Computed values

With r²SCAN, we obtain for La2Ni4RhSb3 [P-4m2] a mean ε2 over 800–2500 nm (interband only, no Drude term) of 29. Calculations on La2Rh2Sn3 [C2/m] with r²SCAN yield a mean ε2 over 800–2500 nm (interband only, no Drude term) of 34. Calculations on La6Pt2AsSe3 [C2/m] with r2SCAN+rVV10 yield a mean ε2 over 800–2500 nm (interband only, no Drude term) of 20. Calculations on RuGa6 [Cmcm] with r²SCAN yield a mean ε2 over 800–2500 nm (interband only, no Drude term) of 45. With r²SCAN, we obtain for Ti2Ni3Ir3 [Pmmm] a mean ε2 over 800–2500 nm (interband only, no Drude term) of 43. With r²SCAN, we obtain for ZrCuSn2 [P4/nmm] a mean ε2 over 800–2500 nm (interband only, no Drude term) of 25. Calculations on NbPtSi [Pnma] with r²SCAN yield a mean ε2 over 800–2500 nm (interband only, no Drude term) of 26. Calculations on CaRh4Si2 [P42/mnm] with r²SCAN yield a mean ε2 over 800–2500 nm (interband only, no Drude term) of 37.